First-principles data

Crystal	Space group	Theory	Magnetization M [μ_B/atom]
K₂H(NH₂)	Pnna	HSE06	0.00